Calculated properties

Task: estimate the r2SCAN+rVV10 result for a free-standing (-111) slab of monoclinic (P21/c) Hf0.5Zr0.5O2 with 5 cation layers (clean surfaces, Hf and Zr occupying alternate lattice planes) (remark: not checked against measurements).
Answer: average bond length of 2-fold coordinated surface O 1.98 Å, average Bader charge of surface O_2c -1.21 e, average bond length of 3-fold coordinated surface O 2.14 Å, average Bader charge of surface O_3c -1.33 e, average bond length of 4-fold coordinated surface O 2.19 Å and average Bader charge of surface O_4c -1.36 e